Computed values

| Formula | Symmetry | System | Functional | Result |
|---|---|---|---|---|
| AuO2F6 | P-1, no. 2 | at p = 2 GPa | r2SCAN+D3(BJ) | maximum site-projected spin moment 0.336 μ_B |
| LaZnIn2 | P4/mmm | - | PBEsol | atomic volume 24.3 A^3/atom |
| Ba2ZnO2I2 | C2/m, no. 12 | - | PBEsol | ε(0) 12.2 |
| Ba2AgAuSb2 | Pc, no. 7 | - | r²SCAN | lowest zone-center optical phonon frequency (negative if imaginary) 43.48 1/cm |
| Cu2ZrP2 | P-3m1 | - | r²SCAN | cell parameter a 3.800 Å; unit cell dimension c 6.158 Å; density 6.043 g/cc; average nearest-neighbor distance 2.373 Å; shortest P nearest-neighbour distance 2.295 Å; maximum first-shell bond length around phosphorus 2.687 Å |
| KNa4CuO2Se | P4/mmm, no. 123 | uniaxial [001] strain of -1.5% | N12 | ε(0) 9.0 |
| Ca2Au3Si | R-3m, no. 166 | at the lattice parameters of Ca2Pd3Si | r²SCAN | average nearest-neighbor distance 2.711 Å; mean Au-site bond distance (CN = 12) 2.920 Å |
| Ga3BP4 | P-4m2, no. 115 | +1.5% biaxial strain parallel to (001) | PBEsol | calculated direct band gap 0.568 eV |
| SrCaNI | R3m, no. 160 | - | HSE06 | calculated bandgap energy 3.10 eV |
| ZnAlSbS | R3m, no. 160 | - | PET-OMat-S (machine-learned potential) | elastic modulus C44 25.53 GPa; VRH Poisson's ratio 0.272; longitudinal sound velocity vl (polycrystalline) 4.610 km s⁻¹; polycrystalline shear wave velocity 2.581 km s⁻¹; θD from the mean sound velocity 290.9 K |
| TlSbCl6 | C2/m | - | LDA | CBM effective mass 1.16 m_e |
| InAu2AsS4 | P1 | - | r²SCAN | atomic volume 26.3 A^3/atom |
| B2Al2N3As | Pmm2, no. 25 | - | r²SCAN | atomic volume 10.0 A^3/atom |
| Ga3VO7 | R3m | -1% biaxial strain in the (11-20) plane | r²SCAN | lowest zone-center optical phonon frequency (negative if imaginary) 29.42 1/cm; average high-frequency dielectric constant 3.876; directionally averaged long-wavelength refractive index 1.969 |
| CuZn2Ga | Pmm2, no. 25 | - | r2SCAN+SOC | atomic volume 13.8 A^3/atom |
| Cs4Li4Te3S | I4mm, no. 107 | - | HSE06 | calculated bandgap energy 3.05 eV |
| In2Al3P4Sb | R3m, no. 160 | - | LDA | enthalpy of formation -0.31 eV atom⁻¹ |
| K2NaTa3O9 | P-3m1, no. 164 | - | r2SCAN-L | CBM effective mass 0.43 m_e |
| CaYPd2 | P4/mmm, no. 123 | - | PET-OMat-S (machine-learned potential) | atomic volume 22.2 A^3/atom |
| Ti4Fe | I4/m, no. 87 | - | BEEF-vdW | atomic volume 15.4 A^3/atom |
| Cr2Ir | Cmcm, no. 63 | +1.12% shear deformation between [100] and [010] | BEEF-vdW | mean density of states in a window of roughly ±0.2 eV centred on EF 1.250 states/eV per atom; ΔE vs. the undeformed cell 0.707 meV atom⁻¹; σ_shear 1.585 GPa |
| YScInN3 | Imm2, no. 44 | - | mBEEF | enthalpy of formation -1.23 eV atom⁻¹ |
| Cd3ZnO4 | P-43m, no. 215 | +1% biaxial strain parallel to (110) | LDA | atomic volume 14.6 A^3/atom |
| SrAgP | P-6m2, no. 187 | at the lattice parameters of SrPdP | r²SCAN | resistivity–mean free path product in the basal plane 32.39 10⁻¹⁶ Ω m²; ρ × λ parallel to the c axis 49.59 10⁻¹⁶ Ω m² |